Simulation summary

According to RPBE//rev-vdW-DF2, Ru(10-11) with adsorbed CHCHCHCCCO (remark: the same calculation in rev-vdW-DF2 missed its lab check) has a formation energy referenced to gas-phase CH4, H2O and H2 of 8.05 eV. According to rev-vdW-DF2, cyclic CH2CH2CH2CH2CH2CH2CH2CH adsorbed on the Ir(211) surface (remark: this method missed its lab check) has a formation energy (reference species: CH4(g), H2(g)) of 4.58 eV. At the HSE06 level, the Cl_O defect in a-Ga-Zn-O (Ga/Zn = 1/5) (at an O site with original bond lengths of 1.80 and 1.82 Å (Ga–O) and 1.96 Å (Zn–O), E_F at the CBM, relative to ½Cl2 and ½O2) (remark: a learned potential made the glass; not checked against measurements; one site in one model) shows an E_f (q = +1) of 3.06 eV. According to optB88-vdW//rev-vdW-DF2, W(CH3)5 adsorbed on W(110) (remark: the same calculation in rev-vdW-DF2 missed its lab check; some starts fell apart, so it may be short-lived) has a formation energy relative to W(s), CH4(g) and H2(g) of 2.51 eV. At the rev-vdW-DF2 level, NH2NH(ads) on CH2CHCH2-precovered Mo(110) with a CH2CHCH2 areal density of 2.7 × 10^14 cm⁻² (slab area 1.12 × 10⁻¹⁴ cm² per cell) (remark: this method missed its lab check on clean surfaces) shows a formation energy (reference species: NH3(g), H2(g)) of 0.05 eV and a change in adsorption energy relative to the clean surface (positive = weaker binding) of 0.43 eV. At the r2SCAN level, one F atom replacing one O atom in a-InGaZnO4 cooled at a rate of 3 K ps⁻¹ (E_F at the CB minimum, chemical potentials set to half the F2 and O2 energies, oxygen site previously 1.87 Å from Ga, 2.06 Å from Zn and 2.12 Å from In) (remark: a learned potential made the glass; not checked against measurements; one site in one model; includes a lasting rearrangement of the glass) shows an E_f (q = +1) of -1.28 eV. At the r2SCAN level, amorphous indium zinc oxide (In:Zn = 2:1 in atomic ratio) with interstitial fluorine (fluoride site in the -1 state, F bound to 2 In (2.17, 2.24 Å), E_F at the CB edge, ref. ½F2) (remark: a learned potential made the glass; not checked against measurements; one site in one model) shows an E_f (q = -1) of -2.40 eV. According to HSE06 (relaxed in HSE06), amorphous gallium zinc oxide (Ga:Zn = 5:1 in atomic ratio) with interstitial oxygen (at a site where it rests at charge 0 as a peroxide ion, with O bonded to Ga at 1.87 Å, and O bonded to Ga at 1.87 Å, Ga at 2.11 Å, Fermi level at the conduction band minimum, against ½O2) (remark: a learned potential made the glass; not checked against measurements, and a related check on crystals missed; one site in one model) has an E_f (q = 0) of 1.36 eV. At the optB88-vdW//rev-vdW-DF2 level, Cu(111) with adsorbed CH2C(C)OH (remark: the same calculation in rev-vdW-DF2 missed its lab check) shows a formation energy referenced to gas-phase CH4, H2O and H2 of 5.07 eV. At the HSE06 (relaxed in HSE06) level, O at an interstitial site in amorphous In-Ga-Zn oxide (In:Ga:Zn = 2:1:2 at. ratio) (at a site where it rests at charge 0 as a peroxide ion, with O bonded to Ga at 2.12 Å, In at 2.23 Å, and O bonded to Ga at 1.94 Å, Zn at 1.97 Å, Fermi level at the conduction band minimum, against ½O2) (remark: a learned potential made the glass; not checked against measurements, and a related check on crystals missed; one site in one model; the glass itself moved as HSE06 relaxed it) shows an E_f (q = 0) of 1.06 eV, an E_f (q = -1) of 0.77 eV and an E_f (q = -2) of -0.35 eV. According to optB88-vdW//rev-vdW-DF2, AlHCl on Al/Rh-terminated RhAl(110) (remark: the same calculation in rev-vdW-DF2 missed its lab check; a bond is so stretched that an adsorbate may be little more than its pieces) has a formation energy from bulk Al and gaseous HCl of -3.06 eV. At the r2SCAN level, interstitial carbon near the 4H-SiC(11-20)/SiO2 interface (0.9 Å into the amorphous SiO2 from interface 1, bonded to 1 C + 2 Si at charge +2, bonded to 1 C + 2 Si at charge -2, Fermi level at the VBM of 4H-SiC, against graphite) (remark: one site in one model; includes a wider rearrangement of the stack; not checked against measurements) shows an E_f (q = 0) of 4.17 eV. According to RPBE//rev-vdW-DF2, Rh(111) with adsorbed CH2CH (remark: the same calculation in rev-vdW-DF2 missed its lab check) has a formation energy (reference species: CH4(g), H2(g)) of 2.41 eV. According to r2SCAN, O at an interstitial site in a-In2O3 (at a site where it rests at charge 0 as a peroxide ion, with O bonded to In at 2.13 Å, and O bonded to In at 2.11 Å, In at 2.17 Å, Fermi level at the conduction band minimum, against ½O2) (remark: a learned potential made the glass; not checked against measurements, and a related check on crystals missed; one site in one model) has an E_f (q = 0) of 0.76 eV. At the HISS level, the N_O defect in a-In-Zn-O (In/Zn = 1/2) (at an O site with original Zn–O bonds of 1.95 and 2.03 Å and In–O bonds of 2.12 and 2.51 Å, E_F at the CBM, referenced to ½N2 and ½O2) (remark: a learned potential made the glass; not checked against measurements, and a related check on crystals missed; one site in one model) shows an E_f (q = -1) of 4.14 eV. At the optB88-vdW//rev-vdW-DF2 level, NH on Al-terminated Al3Ti(110) (remark: the same calculation in rev-vdW-DF2 missed its lab check) shows a formation energy (reference species: NH3(g), H2(g)) of -1.20 eV. At the r2SCAN level, chlorine substituting for oxygen in amorphous indium gallium zinc oxide (In:Ga:Zn = 1:3:2) (site-averaged, Fermi level at the conduction band minimum (n-type limit), ½Cl2 and ½O2 references) (remark: a learned potential made the glass; not checked against measurements) shows an E_f (q = +1) of 2.15 eV. At the HISS level, interstitial O in amorphous In-Zn oxide (In:Zn = 5:1) (at a site where it rests at charge 0 as a peroxide ion, with O bonded to In at 2.16 Å, In at 2.24 Å, and O bonded to In at 2.16 Å, In at 2.28 Å, Fermi level at the conduction band minimum, against ½O2) (remark: a learned potential made the glass; not checked against measurements, and a related check on crystals missed; one site in one model) shows an E_f (q = 0) of 0.50 eV. According to r2SCAN+rVV10//rev-vdW-DF2, Ni(111) with adsorbed CH3N(C)CH2CO (remark: the same calculation in rev-vdW-DF2 missed its lab check) has an energy of formation from CH4(g), NH3(g), H2O(g) and H2(g) of 5.18 eV. At the optB88-vdW//rev-vdW-DF2 level, a CH3CHCH surface species on tetragonal MoSi2(110) with Mo and Si in the outermost layer (remark: the same calculation in rev-vdW-DF2 missed its lab check) shows a formation energy (reference species: CH4(g), H2(g)) of 2.04 eV. According to r2SCAN+rVV10//rev-vdW-DF2, C2H5/θ-CuAl2(001) (Al-terminated) (remark: the same calculation in rev-vdW-DF2 missed its lab check) has a formation energy (reference species: CH4(g), H2(g)) of 1.01 eV. According to rev-vdW-DF2, SiClF2 adsorbed on Co/Si-terminated CoSi2(110) (remark: this method missed its lab check) has an energy of formation from HF(g), SiH4(g), HCl(g) and H2(g) of -4.23 eV. According to RPBE//rev-vdW-DF2, Al(C2H5)2Cp adsorbed on Al-terminated Al3Ta(110) (remark: the same calculation in rev-vdW-DF2 missed its lab check; some starts fell apart, so it may be short-lived) has a formation energy (against Al(C2H5)2Cp(g)) of 0.39 eV and a formation energy relative to Al(s), CH4(g) and H2(g) of 10.13 eV. At the rev-vdW-DF2 level, TaF on Si-terminated TaSi2(10-12) (remark: this method missed its lab check) shows a formation energy relative to Ta(s), HF(g) and H2(g) of -1.62 eV. According to RPBE//rev-vdW-DF2, Ti(CH3CH(CH3)O)3N adsorbed on N/Ti-terminated TiN(100) (remark: the same calculation in rev-vdW-DF2 missed its lab check) has an energy of formation from Ti(s), CH4(g), H2O(g), NH3(g) and H2(g) of 4.93 eV. According to RPBE//rev-vdW-DF2, Hf(NH3)Cl4 on Hf/N-terminated HfN(100) (remark: the same calculation in rev-vdW-DF2 missed its lab check; the program warned about an electronic state) has a formation energy ΔE_f with respect to solid hafnium and gaseous HCl, NH3 and H2 of -8.90 eV. According to rev-vdW-DF2, SiF adsorbed on Ni-terminated δ-Ni2Si(100) (axes b < a < c) (remark: this method missed its lab check) has a formation energy referenced to gas-phase HF, SiH4 and H2 of -1.98 eV. According to r2SCAN+rVV10//rev-vdW-DF2, SiH3 on Br-covered, Si-terminated TiSi2(111) (C54 phase, Br coverage 8.8 nm⁻²) (slab area 1.36 × 10⁻¹⁴ cm² per cell) (remark: the same calculation in rev-vdW-DF2 missed its lab check on clean surfaces; the surface itself rearranges; an adsorbed state may be short-lived; the layer has a lower arrangement that the search missed; the search may have missed a lower arrangement of the layer; may include a further rebuilding of the surface; the layer is metastable) has a formation energy (reference species: SiH4(g), H2(g)) of 0.56 eV and a change in adsorption energy relative to the clean surface (positive = weaker binding) of 0.99 eV. At the HISS level, fluorine substituting for oxygen in amorphous indium gallium zinc oxide (In:Ga:Zn = 2:2:1) (parent site O, CN = 3: Ga 1.79 Å, In 2.10 Å, In 2.12 Å, Fermi level: CBM, references: ½F2, ½O2) (remark: a learned potential made the glass; not checked against measurements; one site in one model) shows an E_f (q = +1) of -0.19 eV and an E_f (q = -1) of 0.45 eV. According to RPBE//rev-vdW-DF2, SiI adsorbed on RhSi(011) (MnP type, b < a < c setting) with Si termination (remark: the same calculation in rev-vdW-DF2 missed its lab check; some starts fell apart, so it may be short-lived) has a formation energy referenced to gas-phase SiH4, HI and H2 of -1.23 eV. At the r2SCAN+rVV10//rev-vdW-DF2 level, ScCp2 adsorbed on Al/Sc-terminated Al3Sc(111) (remark: the same calculation in rev-vdW-DF2 missed its lab check) shows a formation energy relative to Sc(s), CH4(g) and H2(g) of 9.23 eV. At the rev-vdW-DF2 level, CH2OH adsorbed on Ni/Si-terminated NiSi(111) (remark: this method missed its lab check) shows a formation energy referenced to gas-phase CH4, H2O and H2 of 0.53 eV.